Computed values

* α-aluminum(III) oxide, complex formed by a Zn-for-Al substitution and a Si-for-Al substitution, charge -1, spin 1/2, about C1 symmetry, nucleus: O with 3 Al at 1.80 to 1.92 Å, 2.32 Å from the atom with the most spin: HSE06 (remark: this charge is never the stable one) ¹⁷O HFC principal value A<sub>ii</sub> (lowest in magnitude) -83.8 MHz, principal component of A(¹⁷O) with the second-largest magnitude -84.0 MHz, principal component of A(¹⁷O) with the largest absolute value -117 MHz, core-polarization contribution to the ¹⁷O isotropic hyperfine coupling constant 7.57 MHz
* w-aluminium nitride, complex formed by the N self-interstitial and a Ga-for-Al substitution, charge +2, spin 1/2, about C1 symmetry, nucleus: Ga with 3 N at 1.86 to 1.87 Å, part of the defect, 2.44 Å from the atom with the most spin: PBEsol on HSE06 geometries ⁶⁹Ga quadrupole coupling constant 103 MHz, net spin within the atom's Voronoi cell -0.001 electrons
* (CH<sub>3</sub>)<sub>3</sub>CNH<sub>2</sub>(ad) → (CH<sub>3</sub>)<sub>3</sub>CNH(ad) + H(ad) on Mo(110) with toluene precoverage 1.1 nm⁻², 1.75 nm² cell: RPBE//rev-vdW-DF2 (remark: the clean surface's cell may differ in width) E<sub>TS</sub>(covered) − E<sub>TS</sub>(clean), both relative to the gas phase 0.17 eV
* polar Pca2₁ HfO<sub>2</sub> with cation-site fractions of 6.25% Ba and 12.5% Nb, stress-free, one quasi-random Hf26Nb4Ba2O64 cell: LDA (remark: not checked against measurements) tr(ε<sub>∞</sub>)/3 5.45
* Al4Sb3As [P-43m], Nb on Al's site, an ordered alloy: r2SCAN+rVV10 nearest-neighbour Nb–As distance, charge state +1 2.56 angstrom, magnitude of the Nb displacement from its lattice site for defect charge +1 0.14 angstrom, nearest-neighbour Nb–As distance, charge state 0 2.59 angstrom, magnitude of the Nb displacement from its lattice site for defect charge 0 0.13 angstrom
* HNMe2 adsorbed on bare Ni(100), coverage 1.04 per nm², intact: r2SCAN+rVV10 (remark: this method missed its lab check) adsorption energy, defined as E(adsorbate/surface) − E(surface) − E(free adsorbate) -1.55 eV
* a-In–Ga–Zn–O with cation ratio In:Ga:Zn = 3:2:1, O atom (bonded to 3 In; to 2 In and 1 Ga without the defect; 1.71 Å from the defect) at an O vacancy (charge +2; the missing O was bonded to 3 In and 1 Zn; nearest metals In at 2.3 Å, In at 2.3 Å, Zn at 2.5 Å, In at 2.5 Å and Ga at 3.4 Å): r2SCAN (remark: not checked against measurements; a learned potential made the glass; includes a lasting rearrangement of the glass; without the cell's charged background, about 0.2 eV higher per unit of positive charge; with the core hole its sign may differ) ΔE<sub>B</sub>(O 1s, initial state) with respect to the pristine-film O average 0.01 eV, initial-state O 1s core-level shift (CLS) from the same atom's binding energy in the pristine structure 0.28 eV
* the aqueous equilibrium [Hg(C6H5N3)(H2O)5]²⁺ ⇌ [Hg(C6H5N3)(OH)(H2O)2]⁺ + 2 H2O + H⁺, ligand, in any protonation state: benzotriazole: ωB97M-V/SMD//B3LYP-D4 with no outer waters and a literature proton hydration energy (remark: this method missed its lab check; the method's mean absolute error on like measurements is 4.1 log units) pKa value at 25 °C -3.4, standard Gibbs free energy of reaction at 25 °C -19.6 kJ mol⁻¹
* reaction MoH2Cp2* → MoH2(cyclo[CCHCHCHCH])(Cp)* + H* on Mo/Si-terminated tetragonal MoSi2(110): harmonic transition-state theory on rev-vdW-DF2 (remark: this method missed its lab check on barriers) log10(k<sub>1</sub>/s⁻¹), forward step, T = 200 °C 9.7, log10(k<sub>1</sub>/s⁻¹), forward step, T = 300 °C 10.2, log10(k<sub>1</sub>/s⁻¹), forward step, T = 400 °C 10.6, reactive sticking coefficient at 300 °C (log10) 0.0
* clean GaAs(001)-c(4×4)β surface, neutral Se atom on As's site, 1.28 nm² cell: r2SCAN+rVV10 (remark: the dopant has lost some of that site's bonds) mean length of the Se atom's bonds to the host (in the second atomic layer (a fourfold site next to two anions)) 2.51 Å, mean length of the Se atom's bonds to the host (in the second atomic layer (a threefold site next to one anion)) 2.42 Å
* a-In–Ga–Zn–O with cation ratio In:Ga:Zn = 1:2:1, O atom (neighbours Ga at 1.82 Å (which has 4 O), Ga at 1.88 Å (4 O), Zn at 2.03 Å (5 O); 3.13 Å from the defect) at an O vacancy (charge 0; the missing O was bonded to 2 Ga and 1 Zn; nearest metals Ga at 1.6 Å, Ga at 1.9 Å, Zn at 2.6 Å, Ga at 3.0 Å and Ga at 3.1 Å): LAK with a full core hole on r2SCAN geometries (remark: such values missed their lab check; a learned potential made the glass) O K-edge onset energy relative to that of the same atom in the defect-free cell -0.37 eV, O K-edge NEXAFS centroid shift referenced to the same atom without the defect 0.15 eV
* C on O's site with added H near the interface of amorphous Al2O3 on amorphous InGaZnO4, 0.1 Å into the amorphous InGaZnO4 from interface 2: TASK (remark: one site in one model; a metastable level in HSE06; the glass itself may hold the carrier; the passivant doesn't stay bonded at the defect; includes a wider rearrangement of the stack; an unsure charge correction; the same calculation in HSE06 missed its lab check) +7/+5 CTL referenced to the VBM of amorphous InGaZnO<sub>4</sub> 1.72 eV
* a-In–Ga–Zn–O with cation ratio In:Ga:Zn = 3:1:1, O atom (neighbours Ga at 1.88 Å (which has 4 O), Zn at 2.14 Å (4 O), In at 2.14 Å (5 O), In at 2.18 Å (6 O); 2.6 Å from the defect) at an O vacancy (charge 0; the missing O was bonded to 2 In and 2 Zn; nearest metals Zn at 1.4 Å, Zn at 1.5 Å, In at 2.4 Å, In at 2.6 Å and Zn at 3.6 Å): r2SCAN (remark: not checked against measurements; a learned potential made the glass; with the core hole its sign may differ) ΔE<sub>B</sub>(O 1s, initial state) with respect to the pristine-film O average 0.47 eV, initial-state O 1s core-level shift (CLS) from the same atom's binding energy in the pristine structure 0.36 eV
* gas-phase dissociative ionization e⁻ + YCl3(NMe3) → YCl3⁺ + NMe3 + 2 e⁻: r2SCAN-D4//ωB97X-D3(BJ) (remark: not checked against measurements) thermochemical onset at 0 K 12.02 eV
* V_O–S complex near the a-La<sub>2</sub>O<sub>3</sub>/a-SiO<sub>2</sub> interface, 0.5 Å into the amorphous La2O3 from interface 1: HSE06 (remark: one site in one model; its depth differs with its charge) net magnetic moment (spin only) in charge state -1 1 μ_B, closest-neighbor bond length of the S atom, to La, charge state -1 2.831 angstrom, IAO charge on the sulfur atom (q = -1) -0.65 e, max. Hirshfeld spin per atom (Si, q = -1) 0.66 μ_B
* monoclinic hafnium(IV) oxide, complex formed by a Ti-for-Hf substitution and a S-for-O substitution, charge +1, spin 1/2, on the O site with 3 Hf at a mean 2.08 Å, about C1 symmetry, nucleus: O with 3 Hf at 2.12 to 2.24 Å and 1 Ti at 2.45 Å, 2.72 Å from the atom with the most spin: PBEsol on HSE06 geometries (remark: this charge is never the stable one) ¹⁷O isotropic hyperfine coupling constant -6.13 MHz, axial component of the ¹⁷O hyperfine tensor, (A∥ − A<sub>iso</sub>)/2 -5.12 MHz, ¹⁷O C<sub>Q</sub> 0.43 MHz, net spin within the atom's Voronoi cell 0.034 electrons
* the intermediate in the aqueous oxidation of the Si-Si bond of SiH(OSiH3)(SiH3)-SiH3 (a cluster model of silicon's native oxide) by H2O2 with F⁻, 3 further explicit waters, etchant at 1 mol/L, its parts already together, multistep oxidation; at this point: adduct: B3LYP-D4/C-PCM interatomic distance r(Si-Si) for the bond to the departing group 2.356 angstrom
* cubic nickel disilicide [Fm-3m, #225], Sn diffusion by exchange with a vacancy, on Si's site, paired with a vacancy of Si, rich limits set by the pure elements or spontaneous vacancies, ignoring other compounds: RPBE on r2SCAN geometries (remark: the same calculation in r2SCAN missed its lab check; an upper bound; diffusion in real samples may be far faster) Ni-rich activation energy for diffusion via equilibrium vacancies 0.97 eV, Si-rich activation energy for diffusion via equilibrium vacancies 1.44 eV
* orthorhombic iridium monosilicide [Pnma, #62], La diffusion by exchange with a vacancy, on Si's site, paired with a vacancy of Si, axes b < a < c, rich limits set by the pure elements or spontaneous vacancies, ignoring other compounds: r2SCAN (remark: this method missed its lab check; may not be converged with the cell's size; an upper bound; diffusion in real samples may be far faster) Ir-rich activation energy for diffusion via equilibrium vacancies 1.67 eV, Si-rich activation energy for diffusion via equilibrium vacancies 3.13 eV
* bare monoclinic WO<sub>3</sub>(001) substrate, ordered monolayer of the carboxylic acid C12H22O2 (R-COOH → RCOO* + H*, R = undec-10-enyl, H* on a surface anion), 3.69 molecules per nm², 2 per cell: rev-vdW-DF2 (remark: protons moved, so the layer isn't quite the equation's product) number of gauche defects in the tails 0 per cell, number of adsorbate–surface bonds averaged over the molecules 1 per molecule, avg. bond length, adsorbate O to substrate W 2.26 angstrom
* reaction Rh(C2H4)2(acac)* → Rh(C2H4)(acac)* + C2H4* on Rh(100), acac: acetylacetonate: rev-vdW-DF2 (remark: this method missed its lab check; DFT didn't follow the whole path) forward barrier E<sub>a</sub>,fwd, referenced to the adsorbed reactant 0.12 eV, apparent activation energy relative to the gas-phase reactant -2.92 eV
* zinc-blende indium monoarsenide, Cr-for-In substitution, charge +1, 2 unpaired electrons, no free-carrier scattering, 1e20 defects/cm³: r2SCAN + T-matrix and Boltzmann transport (remark: this method missed its lab check on dopants that give free carriers; the defect's scattering is probably a little low; leaves out scattering by the defect's spin or reorientation; the host's gap nearly or wholly closes in this functional) lattice thermal conductivity reduction at 300 K 33 %, added lattice thermal resistivity Δ(1/κ<sub>L</sub>) at 300 K 20 m K/kW
* TiB2 [P6/mmm], K migration by the vacancy mechanism, on Ti's site, paired with a vacancy of Ti, rich limits set by the pure elements or spontaneous vacancies, ignoring other compounds: RPBE on r2SCAN geometries (remark: the same calculation in r2SCAN missed its lab check; may not be converged with the cell's size; diffusion in real samples may be far faster) Ti-rich activation energy for diffusion via equilibrium vacancies 10.07 eV, B-rich activation energy for diffusion via equilibrium vacancies 6.96 eV
* Al<sub>0.67</sub>Sc<sub>0.33</sub>N with dual cation substitution by Ca (2.08%) and Si (2.08%) in the layered-hexagonal (h-BN-type) phase, layers held planar, stress-free, one quasi-random Al30Sc16SiCaN48 cell: r2SCAN+rVV10 mean Bader charge on Al atoms 2.51 e, mean Bader charge on Sc atoms 1.88 e, mean Bader charge on Ca atoms 1.38 e, mean Bader charge on Si atoms 3.12 e, mean Bader charge on N atoms -2.29 e
* N ingress at the Si-terminated (10-12) face of TaSi<sub>2</sub>, the most weakly bound atom of an adsorbed layer of 4.9 N atoms/nm² (5 per cell), with the others left on the surface, from its most stable site on the surface to that up to 2.15 Å deep: BEEF-vdW on rescaled rev-vdW-DF2 geometries (remark: not checked against measurements) overall activation energy (no ZPE) 0.94 eV
* the aqueous cleavage of the Si-H bond of Si(SiH3)2(OH)-H (a cluster model of silicon) by acid hydrolysis with H3O⁺, 3 further explicit waters, etchant at 1 mol/L, direct path with no adduct: DLPNO-CCSD(T)/CBS//B3LYP-D4 plus ωB97M-V/SMD solvation (remark: this method missed its lab check; probably too high, as the hydronium must stay beside the bond) relative Gibbs energy of the pre-reactive complex (25 °C, separated reactants as zero) 30.6 kJ mol⁻¹, activation free energy ΔG‡ for Si–H scission with Si–O bond formation and 2 H transfers at 25 °C (referenced to infinitely separated reactants) 125.0 kJ mol⁻¹, ΔG<sub>PC</sub> relative to isolated reactants (T = 25 °C) -30.7 kJ mol⁻¹
* the reaction CH2C* → CH2* + C* on Si-terminated HfSi(210) (axes b < c < a): harmonic transition-state theory on r2SCAN+rVV10//rev-vdW-DF2 (remark: the same calculation in rev-vdW-DF2 missed its lab check on barriers; the surface itself rearranges) log10 of the backward rate constant in site⁻¹ s⁻¹ at 300 °C and unit coverages -0.6
* gas-phase dissociative electron attachment e⁻ + BMe2(Me-amd) → BMe(Me-amd) + CH3⁻, Me-amd: N,N'-dimethylacetamidinato: r2SCAN-D4//ωB97X-D3(BJ) (remark: not checked against measurements) thermochemical onset at 0 K 3.28 eV
* CdI<sub>2</sub> bilayer with antiparallel layers shifting laterally from AbC AcB to AbC BaC stacking order, sites lettered from the bottom, anions in capitals: optB86b-vdW (remark: the same calculation in r2SCAN+rVV10 missed its lab check; sensitive to the choice of valence shells) shear soliton width (Frenkel-Kontorova model) 2.78 nm
* the reaction Ru(C6H6)* → Ru* + C6H6* on Al-terminated RuAl(100) precovered with 9.3 Al per nm², 1.07 nm² cell: RPBE//rev-vdW-DF2 (remark: only an estimate, as no saddle converged) forward barrier E<sub>a</sub>,fwd, referenced to the adsorbed reactant 0.88 eV, reverse reaction barrier with respect to separately adsorbed products 0.23 eV
* amorphous InGaZnO4 with 6.9 OH per nm², band of the O-H stretch of weakly hydrogen-bonded OH bonded to two Zn (one mode per cell) at the reacting site after the step O-H* + MoO2Cl2 → O-MoO2Cl* + HCl, 1.2 nm² cell: r2SCAN+rVV10 (remark: such values missed their lab check in r2SCAN+rVV10; one small patch, and a learned potential made the glass; the product may have lower forms) ω<sub>harm</sub> 3713 cm-1, harmonic frequency with H replaced by D 2704 cm-1
* amorphous In-Ga-O with In:Ga = 1:5, Ga atom (with a share of the trapped electrons; neighbours O at 1.86, 1.88 and 1.91 Å; nearest metal Ga at 2.38 Å; 1.92 Å from the defect) at an O vacancy holding one H (charge -1; as H on metal; the missing O was bonded to 3 Ga; nearest metals Ga at 1.4 Å, Ga at 1.9 Å, Ga at 2.0 Å, Ga at 3.2 Å and Ga at 3.5 Å): r2SCAN (remark: a learned potential made the glass; metals trap two of the electrons, and in HSE06 such forms are almost never as stable as charge +1) gain ΔN<sub>s</sub> in sphere-integrated s-state occupation, referenced to the same atom in the defect-free system 0.13